{"compound": "ordered PtSe₁.₅Te₀.₅", "space_group": "No. 164", "system": "neutral V_Se (site 2 of 3), 36-atom supercell", "method": "PBE+D3(BJ)", "mean outward relaxation of the nearest neighbours around the defect [Å]": -0.009, "maximum change in position of a host atom [Å]": 0.134}
{"compound": "InGa4AlN6", "space_group": "P3m1", "system": "neutral Al-on-Ga antisite (site 1 of 4), 36-atom cell", "method": "DFT (PBEsol)", "mean outward relaxation of the nearest neighbours around the defect [Å]": -0.047, "maximum change in position of a host atom [Å]": 0.051}
{"compound": "galena (lead sulphide)", "space_group": "No. 225", "system": "neutral V_Pb, 32-atom supercell", "method": "DFT (PBE)", "mean outward relaxation of the nearest neighbours around the defect [Å]": 0.101, "maximum change in position of a host atom [Å]": 0.101}
{"compound": "Pd1 Pt1 Se2 Te2", "space_group": "No. 6", "system": "neutral V_Pt, 24-atom supercell", "method": "DFT (PBE)", "mean outward relaxation of the nearest neighbours around the defect [Å]": 0.148, "maximum change in position of a host atom [Å]": 0.479}
{"compound": "Cr1 Fe1 O3", "space_group": "No. 148", "system": "neutral Fe_Cr, 40-atom supercell", "method": "r2SCAN meta-GGA", "mean outward relaxation of the nearest neighbours around the defect [Å]": 0.025, "maximum change in position of a host atom [Å]": 0.028}
{"compound": "InAlPSb", "space_group": "Pmm2", "system": "neutral Sb vacancy, 32-atom cell", "method": "DFT (PBE)", "mean outward relaxation of the nearest neighbours around the defect [Å]": -0.173, "maximum change in position of a host atom [Å]": 0.617}
{"compound": "Mo1 Se2 Te2 W1", "space_group": "No. 156", "system": "neutral Te_Se (next to 3 W), 24-atom supercell", "method": "rev-vdW-DF2", "mean outward relaxation of the nearest neighbours around the defect [Å]": 0.054, "maximum change in position of a host atom [Å]": 0.054}
{"compound": "C1 N2 Nb2 Ta1", "space_group": "No. 71", "system": "neutral V_C, 30-atom supercell", "method": "DFT (PBEsol)", "mean outward relaxation of the nearest neighbours around the defect [Å]": -0.063, "maximum change in position of a host atom [Å]": 0.074}
{"compound": "ordered Ni₃Ge₀.₅Si₀.₅", "space_group": "No. 123", "system": "neutral V_Ni (next to 8 Ni and 4 Si), 32-atom supercell", "method": "DFT (PBEsol)", "mean outward relaxation of the nearest neighbours around the defect [Å]": -0.037, "maximum change in position of a host atom [Å]": 0.058}
{"compound": "Sb2STe2", "space_group": "R3m", "system": "neutral S-on-Sb antisite (3-fold site), 35-atom cell", "method": "PBE+D3(BJ)", "mean outward relaxation of the nearest neighbours around the defect [Å]": 0.177, "maximum change in position of a host atom [Å]": 0.347}
{"compound": "ordered Mg₀.₅Zn₀.₅O", "space_group": "No. 166", "system": "neutral Mg_Zn, 32-atom supercell", "method": "DFT (PBE)", "mean outward relaxation of the nearest neighbours around the defect [Å]": -0.027, "maximum change in position of a host atom [Å]": 0.030}
{"compound": "Ge2 Si1", "space_group": "No. 2", "system": "neutral V_Si (next to 4 Ge), 24-atom supercell", "method": "r2SCAN meta-GGA", "mean outward relaxation of the nearest neighbours around the defect [Å]": -0.125, "maximum change in position of a host atom [Å]": 0.352}
{"compound": "As2 Ga2 In3 P3", "space_group": "No. 8", "system": "neutral Ga_In (next to 1 As and 3 P), 30-atom supercell", "method": "DFT (PBE)", "mean outward relaxation of the nearest neighbours around the defect [Å]": -0.141, "maximum change in position of a host atom [Å]": 0.147}
{"compound": "Bi1 Li2 Nb1 O6", "space_group": "No. 146", "system": "neutral Nb_Bi, 40-atom supercell", "method": "DFT (PBEsol)", "mean outward relaxation of the nearest neighbours around the defect [Å]": -0.118, "maximum change in position of a host atom [Å]": 0.218}
{"compound": "rhombohedral graphite (carbon)", "space_group": "No. 166", "system": "neutral V_C, 32-atom supercell", "method": "rev-vdW-DF2", "mean outward relaxation of the nearest neighbours around the defect [Å]": 0.029, "maximum change in position of a host atom [Å]": 0.029}
{"compound": "Hf5 N6 Zr1", "space_group": "No. 12", "system": "neutral V_Hf (site 2 of 3), 36-atom supercell", "method": "DFT (PBEsol)", "mean outward relaxation of the nearest neighbours around the defect [Å]": 0.076, "maximum change in position of a host atom [Å]": 0.106}
{"compound": "Ca3 Hg2 Sn2 Sr1", "space_group": "No. 115", "system": "neutral Sr_Ca (site 2 of 3), 32-atom supercell", "method": "DFT (PBE)", "mean outward relaxation of the nearest neighbours around the defect [Å]": 0.036, "maximum change in position of a host atom [Å]": 0.055}
{"compound": "Ge5 Si9", "space_group": "No. 5", "system": "neutral V_Ge (site 1 of 3), 28-atom supercell", "method": "DFT (PBE)", "mean outward relaxation of the nearest neighbours around the defect [Å]": -0.382, "maximum change in position of a host atom [Å]": 0.612}
{"compound": "C1 Nb1 Ta1", "space_group": "No. 156", "system": "neutral Nb_Ta, 27-atom supercell", "method": "DFT (PBE)", "mean outward relaxation of the nearest neighbours around the defect [Å]": 0.007, "maximum change in position of a host atom [Å]": 0.007}
{"compound": "ordered Ge₀.₁₂₅Si₀.₈₇₅", "space_group": "No. 215", "system": "neutral Si_Ge, 32-atom supercell", "method": "DFT (PBE)", "mean outward relaxation of the nearest neighbours around the defect [Å]": -0.043, "maximum change in position of a host atom [Å]": 0.043}
{"compound": "ordered InSe₀.₆₂₅S₀.₃₇₅", "space_group": "No. 6", "system": "neutral V_S (site 3 of 3), 32-atom supercell", "method": "PBE+D3(BJ)", "mean outward relaxation of the nearest neighbours around the defect [Å]": -0.221, "maximum change in position of a host atom [Å]": 0.409}
{"compound": "SnSi7", "space_group": "P3m1", "system": "neutral Sn vacancy, 32-atom cell", "method": "DFT (PBEsol)", "mean outward relaxation of the nearest neighbours around the defect [Å]": -0.583, "maximum change in position of a host atom [Å]": 0.726}
{"compound": "ordered MgS₀.₅Te₀.₅", "space_group": "No. 156", "system": "neutral V_Te (site 1 of 2), 32-atom supercell", "method": "DFT (PBEsol)", "mean outward relaxation of the nearest neighbours around the defect [Å]": 0.036, "maximum change in position of a host atom [Å]": 1.494}
{"compound": "Cd3 S1 Se2", "space_group": "No. 8", "system": "neutral V_Se (site 3 of 4), 36-atom supercell", "method": "r2SCAN meta-GGA", "mean outward relaxation of the nearest neighbours around the defect [Å]": -0.316, "maximum change in position of a host atom [Å]": 0.716}
{"compound": "Au1 Be1 Sb1", "space_group": "No. 36", "system": "neutral Au_Sb, 24-atom supercell", "method": "DFT (PBEsol)", "mean outward relaxation of the nearest neighbours around the defect [Å]": -0.094, "maximum change in position of a host atom [Å]": 0.354}
{"compound": "Hg2STe", "space_group": "P-4m2", "system": "neutral Hg-on-Te antisite, under -0.5% of biaxial strain in the (001) plane, 32-atom cell", "method": "DFT (PBE)", "mean outward relaxation of the nearest neighbours around the defect [Å]": -0.071, "maximum change in position of a host atom [Å]": 0.744}
{"compound": "ordered W₀.₇₅Mo₀.₂₅Te₂", "space_group": "No. 6", "system": "neutral V_Te (site 1 of 8), 24-atom supercell", "method": "PBE+D3(BJ)", "mean outward relaxation of the nearest neighbours around the defect [Å]": 0.130, "maximum change in position of a host atom [Å]": 0.316}
{"compound": "Mo1 S2 Se2 W1", "space_group": "No. 156", "system": "neutral W_Se (next to 3 Mo), 24-atom supercell", "method": "rev-vdW-DF2", "mean outward relaxation of the nearest neighbours around the defect [Å]": -0.053, "maximum change in position of a host atom [Å]": 0.067}
{"compound": "Li2 Ni1 O2", "space_group": "No. 71", "system": "neutral V_Li, 45-atom supercell", "method": "r2SCAN meta-GGA", "mean outward relaxation of the nearest neighbours around the defect [Å]": 0.112, "maximum change in position of a host atom [Å]": 0.158}
{"compound": "HfZr2CN2", "space_group": "P-3m1", "system": "neutral Hf-on-Zr antisite, 24-atom cell", "method": "DFT (PBEsol)", "mean outward relaxation of the nearest neighbours around the defect [Å]": -0.022, "maximum change in position of a host atom [Å]": 0.026}
{"compound": "ilmenite-type zinc metagermanate", "system": "neutral V_Ge, 40-atom supercell", "method": "DFT (PBE)", "mean outward relaxation of the nearest neighbours around the defect [Å]": 0.249, "maximum change in position of a host atom [Å]": 0.466}
{"compound": "Al2 Ga1 In1 N4", "space_group": "No. 8", "system": "neutral V_Ga (site 1 of 2), 32-atom supercell", "method": "DFT (PBE)", "mean outward relaxation of the nearest neighbours around the defect [Å]": 0.263, "maximum change in position of a host atom [Å]": 0.327}